Relaxed structures from a DFT study of Hf on Y's site next to interstitial H in Y2O3 (Ia-3); on the Y site with 6 O at a mean 2.28 Å

They can include metastable forms, forms that only their symmetry keeps from distorting, and reference structures, such as a clean host or a free molecule. Many lattices were held, and may come from another functional. Learned potentials proposed many of the starting structures, and made any amorphous part.

A supercell with the defect (1 H, 1 Hf, 96 O and 63 Y atoms, charge -1, net moment 1 μB), relaxed in HSE06:
161
Lattice="0 -10.6089 -10.6089 -10.6089 10.6089 0 10.6089 0 -10.6089" pbc="T T T"
O 6.794 -6.688 -20.193
O 9.568 -9.121 -19.84
O 1.406 -1.045 -19.731
Y 7.608 -5.315 -18.572
Y -2.303 -0.001 -18.566
Y 5.328 -2.655 -18.229
Y -0.001 2.655 -18.218
O 9.227 -6.352 -17.405
O 3.917 -4.24 -17.428
O 1.365 1.031 -17.418
O 6.347 -6.802 -17.333
O 1.041 -3.817 -17.294
O -1.044 -1.493 -17.29
O 6.796 -3.937 -16.981
O 3.82 -1.366 -17.015
O -1.492 1.375 -16.965
Y 5.298 -10.594 -15.897
Y 7.953 -7.602 -15.925
Y 5.296 -5.302 -15.943
Y 10.594 -5.305 -15.898
Y 2.655 -2.984 -15.929
Y -2.654 -2.298 -15.911
Y -0.006 0.004 -15.91
Y 2.645 2.309 -15.914
O 3.833 -6.677 -14.864
O -1.495 -3.925 -14.873
O 9.112 -3.948 -14.851
O 1.488 -1.377 -14.875
O -3.79 1.389 -14.826
O 6.695 -6.303 -14.555
O 4.251 -3.802 -14.553
O 6.361 -1.471 -14.551
O -4.263 -1.495 -14.501
O 1.046 1.481 -14.536
O -1.055 3.788 -14.519
O 3.937 -9.559 -14.418
O 1.372 -4.253 -14.434
O -1.392 -1.048 -14.412
O 3.934 1.054 -14.448
Y 5.368 -7.878 -13.553
Y 0.001 -2.656 -13.609
Y -2.31 -5.319 -13.282
Y 2.985 -5.294 -13.264
Y -3.033 -0.024 -13.256
Y 2.312 0 -13.268
Y 7.613 -0.007 -13.259
Y -2.372 5.207 -13.187
Y -0.01 -7.951 -12.924
Y -5.32 -2.656 -12.891
Y 5.302 -2.64 -12.929
Y 0.014 2.651 -12.902
O 1.356 -6.344 -12.098
O -3.93 -4.236 -12.111
O 6.695 -4.178 -12.119
O 3.919 -1.039 -12.096
O -1.434 1.051 -12.118
H -3.853 3.789 -12.069
O 1.415 4.261 -12.099
O 4.158 -6.806 -12.011
O -1.054 -3.811 -11.989
O 1.041 -1.488 -11.991
O -6.641 -0.962 -12.019
O -4.457 1.279 -11.98
O 6.341 1.495 -11.973
O 4.268 3.824 -11.986
O -1.046 6.776 -11.975
O -1.5 -6.685 -11.655
O 3.836 -3.942 -11.665
O 1.481 1.377 -11.651
O 1.48 -9.232 -11.644
O 6.793 -1.362 -11.642
O -1.362 3.9 -11.599
O -3.92 -1.362 -11.538
Y -2.73 2.349 -10.713
Y -5.205 5.178 -10.7
Y 2.661 -7.616 -10.611
Y -0.002 -5.305 -10.61
Y -2.649 -2.998 -10.585
Y -7.955 -2.289 -10.6
Y 2.659 -2.319 -10.615
Hf -5.312 -0.021 -10.623
Y -0.035 0.01 -10.591
Y 5.305 -0.002 -10.612
Y 7.957 2.298 -10.614
Y 2.656 3 -10.608
Y 0.023 5.31 -10.603
Y -2.656 7.612 -10.61
O -6.696 1.286 -9.693
O 1.49 -3.928 -9.564
O -1.493 -1.379 -9.571
O 3.815 1.38 -9.565
O 1.52 6.703 -9.551
O -1.478 9.233 -9.562
O -3.773 3.863 -9.46
O -6.243 -1.424 -9.299
O -3.982 0.864 -9.328
O 1.046 -6.799 -9.228
O -4.261 -3.832 -9.237
O 4.262 -1.494 -9.231
O -1.091 1.514 -9.231
O 1.071 3.818 -9.223
O -4.252 6.759 -9.246
O -1.386 -4.256 -9.12
O 1.378 -1.037 -9.124
O 6.69 1.039 -9.118
O -6.658 4.2 -9.129
O 3.932 4.263 -9.122
O -1.364 6.361 -9.111
Y -0.008 -2.636 -8.3
Y 5.308 2.647 -8.316
Y 0.004 7.955 -8.3
Y -5.202 2.579 -8.247
Y 2.333 -5.32 -7.97
Y -7.601 0.009 -7.965
Y 3.008 -0.003 -7.956
Y -2.359 0.079 -7.906
Y -3.003 5.313 -7.944
Y 2.306 5.301 -7.95
Y 0.003 2.642 -7.611
Y -5.301 7.948 -7.622
O -3.908 -1.119 -6.805
O 1.417 1.041 -6.79
O -1.386 4.249 -6.802
O -6.689 6.364 -6.794
O -3.924 9.575 -6.784
O 1.038 -3.819 -6.684
O -1.046 -1.479 -6.68
O -6.435 1.506 -6.726
O 4.281 1.488 -6.682
O -4.322 3.918 -6.673
O -9.124 3.924 -6.354
O 3.823 -1.377 -6.345
O -1.375 1.381 -6.3
O 1.497 3.924 -6.34
O -3.819 6.719 -6.341
Y -5.222 0.072 -5.384
Y -2.715 2.941 -5.39
Y -2.643 -2.329 -5.295
Y 0.027 -0.014 -5.301
Y 2.675 2.307 -5.29
Y -5.305 5.329 -5.291
Y -0.016 5.284 -5.305
Y -7.965 7.61 -5.308
O -6.804 3.935 -4.256
O 1.515 -1.39 -4.233
O -3.802 1.388 -4.192
O 1.07 1.486 -3.908
O -1.051 3.808 -3.93
O -6.364 6.824 -3.905
O -1.366 -1.06 -3.802
O -3.935 4.261 -3.818
O -9.231 6.339 -3.815
Y -0.013 -2.68 -2.989
Y -5.302 2.651 -2.997
Y -7.607 5.306 -2.655
Y 2.318 0.026 -2.649
O -1.376 1.04 -1.485
O -9.538 9.108 -1.371
O -6.797 6.709 -1.04
Y 0 0.002 -0.005
Y -5.301 5.3 -0.003
